First-principles data

gaseous HfCp(NH2) (name: amido(cyclopentadienyl)hafnium) was studied in binary-encounter-Bethe (BEB) theory on G0W0 levels//ωB97X-D3(BJ) (remark: not checked against measurements; spin-contaminated), where its electron-impact total ionization cross section (TICS) at 8 eV equals 1.17 Å², its electron-impact total ionization cross section (TICS) at 10 eV equals 2.53 Å², its electron-impact total ionization cross section (TICS) at 12 eV equals 4.26 Å², its electron-impact total ionization cross section (TICS) at 15 eV equals 6.93 Å², its electron-impact total ionization cross section (TICS) at 20 eV equals 11.3 Å² and its electron-impact total ionization cross section (TICS) at 30 eV equals 17.0 Å².

Within PBEsol on HSE06 geometries, an Al_Hf-Y_Hf pair in monoclinic HfO2 (charge -1, spin 1/2, about C1 symmetry, nucleus: O with 3 Hf at 2.10 to 2.15 Å and 1 O at 2.17 Å, 2.17 Å from the atom with the most spin) (remark: this charge is never the stable one) is found to have an isotropic ¹⁷O HFCC of -49.3 MHz, an electron–nuclear dipolar coupling constant T for ¹⁷O (A∥ = A_iso + 2T) of -64.8 MHz, a ¹⁷O nuclear quadrupole coupling e²Qq/h of -5.42 MHz and a net unpaired spin inside the atomic Voronoi polyhedron of 0.408 electrons.

Within DD-PBE0 on HSE06 geometries, a Li_Zn-Mg_Zn pair in InGaZnO4 [P2/m] (Ga and Zn ordered in rows, charge 0, spin 1/2, about C1 symmetry, nucleus: Zn with 4 O at 1.97 to 2.03 Å, 2.03 Å from the atom with the most spin) (remark: the isotropic part lacks core polarization) is found to have an isotropic hyperfine coupling constant of ⁶⁷Zn of -13.7 MHz and a ⁶⁷Zn dipolar hyperfine coupling T (A∥ = a_iso + 2T) of -0.76 MHz.

Within HISS, the oxygen interstitial (O_i) in the vicinity of the SiO2–4H-SiC(11-20) interface (1.7 Å into the amorphous SiO2 from interface 1, bonded to 1 O + 1 Si at charge 0, bonded to 2 Si at charge -2, Fermi level at the VBM of 4H-SiC, against O2 molecules) (remark: one site in one model; not checked against measurements) is found to have a formation energy for a defect charge of 0 of 0.69 eV.

Within r2SCAN+rVV10//rev-vdW-DF2, the elementary step CH3OH* → CH2OH* + H* on the Ru(10-15) surface precovered by 2.4 Me-amd nm⁻² (1.69 nm² cell, Me-amd: N,N'-dimethylacetamidinate) (remark: the same calculation in rev-vdW-DF2 missed its lab check on clean surfaces' barriers; the clean surface's cell may differ in width) is found to have a TS energy shift, covered minus clean surface, gas-referenced of 0.56 eV.

Within rev-vdW-DF2, SiHBr adsorbed on Si-terminated Mo5Si3(110) is found to have a minimum bond length from adsorbed-species silicon to surface molybdenum of 2.51 Å, a d(Si–H) in the adsorbate of 1.50 Å and a d(Si–Br) in the adsorbate of 2.29 Å.

CaAu2 [Imma] was studied in RPBE (remark: not checked against measurements), where its a-axis ρ₀λ figure of merit in the constant-mean-free-path approximation equals 13.1 ×10⁻¹⁶ Ω m², its resistivity–mean free path product for transport along b, constant-λ approximation equals 23.2 ×10⁻¹⁶ Ω m², its (ρ₀λ)_c, constant mean free path equals 15.0 ×10⁻¹⁶ Ω m² and its direction-averaged ρ₀λ product (constant mean free path approximation) equals 16.1 ×10⁻¹⁶ Ω m².

Within r2SCAN, Be solute in ZrN [Fm-3m] (rich limits from the elemental reference phases or the onset of spontaneous vacancy formation, neglecting secondary compound phases) (remark: not checked against measurements) is found to have a Q_int (equilibrium, Zr-rich, from the most stable site) of 4.66 eV and a Q_int (equilibrium, N-rich, from the most stable site) of 5.66 eV.

Within PBE0-D3(BJ) on r2SCAN+rVV10 geometries, the reaction Ge-S + HCl → Ge-Cl + H-S of one molecule with one Ge-S bond in GeS2 with an amorphous structure (single 2.15 Å bond picked for low TS energy, attacked Ge 3-fold coordinated by S, leaving S 2-fold coordinated by Ge, bond angle at that S 105°) (remark: a learned potential made the glass) is found to have a computed Eg(Γ) before the molecule arrives of 2.79 eV.

Within DD-PBE0 on HSE06 geometries, a La_Zr-Sr_Hf pair in ordered Hf0.5Zr0.5O2 [Pc] (polar orthorhombic phase, Hf and Zr in alternate (001) planes, charge 0, spin 1/2, about C1 symmetry, nucleus: O with 2 Zr at 2.14 to 2.20 Å, 1 Hf at 2.23 Å and 1 O at 2.26 Å, with the most spin) (remark: the defect's images may have set the spin's place) is found to have an isotropic ¹⁷O HFCC of -53.5 MHz, an electron–nuclear dipolar coupling constant T for ¹⁷O (A∥ = A_iso + 2T) of -82.5 MHz, a ¹⁷O nuclear quadrupole coupling e²Qq/h of -7.45 MHz and a net unpaired spin inside the atomic Voronoi polyhedron of 0.516 electrons.

Within binary-encounter-Bethe (BEB) theory on G0W0 levels//ωB97X-D3(BJ), gaseous SnMe3F (name: fluorotrimethyltin) (remark: this method missed its lab check) is found to have a σ_max (total electron-impact ionization) of 14.4 Å².

An H atom (neighbours In at 1.95 Å (which has 5 O), In at 2.03 Å (5 O); nearest O at 2.72 and 2.76 Å) at an O vacancy holding two H (charge +2; as one H on metal and a hydroxyl; the missing O was bonded to 4 In; nearest metals In at 2.1 Å, In at 2.3 Å, In at 2.5 Å, In at 2.6 Å and Ga at 3.3 Å) in amorphous mixed oxide of indium, gallium and zinc in the atomic proportions 4:1:1 was studied in r2SCAN (remark: such values missed their lab check, which had only other elements; a learned potential made the glass), where its ²H NMR quadrupolar coupling parameter C_Q equals -0.025 MHz and its ηQ equals 0.64.

Al(CH3) on Al-terminated Al3Ta(110) with 9.3 C atoms per nm² preadsorbed (1.4 nm² surface supercell) was studied in rev-vdW-DF2 (remark: the surface itself rearranges; the layer rearranges into a lower form than its reference; the layer has a lower arrangement that the search missed; the search may have missed a lower arrangement of the layer; may include a further rebuilding of the surface), where its adsorption-induced work function change equals 0.16 eV and its wavenumber of the stiffest harmonic adsorbate mode equals 3009 1/cm.

Within HISS, a Si dangling bond backed by two O and one Si near the SiO2/Si(001) interface (model 2) (0.9 Å into the amorphous SiO2 from interface 1, total charge +1, reaction: Si-H → bare Si + H on a nearby anion) (remark: one path at one site in one model; the same calculation in HSE06 missed its lab check) is found to have an energy of the transition state relative to the neutral passivated site alone and a hole at the valence-band edge of Si of 2.52 eV and an EFS relative to neutral passivated site + hole at Si VBM of 2.27 eV.

Within r2SCAN+rVV10, a gain peak (mostly the rock of CH3 bonded to N) in the infrared difference spectrum (after less before, reacting groups only, field normal to the surface, 20 cm-1 line width) of the step O-H* + HfCp(NMe2)3 → O-Hf(NMe2)3* + CpH on α-cristobalite SiO2(101) slab bearing 4.9 single silanols (≡Si-OH) per square nanometer of surface (1.6 nm² supercell) (remark: not checked against measurements; the product may have lower forms) is found to have a gain in integrated IR intensity per cell, taken as that of one line of matching height of 12 km/mol.

An In atom (bonded to 5 O; 3.76 Å from the defect) at an O vacancy with one H 3.0 Å away (charge -1; as H on metal; the missing O was bonded to 1 In and 3 Zn; the metals nearest to the vacant site are Zn at 1.4 Å, Zn at 1.5 Å, In at 2.1 Å, Zn at 2.5 Å and Zn at 3.2 Å) in amorphous In-Zn oxide (In:Zn = 1:3) was studied in r2SCAN (remark: such values missed their lab check, which had only other elements; a learned potential made the glass; it may ionize in a larger cell; metals trap two of the electrons, and in HSE06 such forms are almost never as stable as charge +1; the sign means little, as η is near 1), where its C_Q (e²qQ/h) of ¹¹⁵In equals 134 MHz and its ηQ equals 0.97.